Simulation summary

crystal	space group	system	theory	result
AsAl2BN4	Pm	+1.5% biaxial strain in the (001) plane, other dimensions held	PET-OMat-S (machine-learned potential)	strain-induced change in total energy 6.417 meV atom⁻¹; mean in-plane stress (negative in compression) 6.786 GPa
BF2O3RbZn2	R32, no. 155	-	SevenNet-l3i5 (machine-learned potential)	ΔEf -2.20 eV atom⁻¹
Ga3Al5As8	P3m1	+1.2% biaxial strain in the (11-20) plane	LDA	cell volume per atom 22.7 Å³/atom
AgI2In	I4/mcm, no. 140	(110)-plane biaxial strain: -1%	r²SCAN	out-of-plane strain ε⊥ for the (110) orientation 0.878 %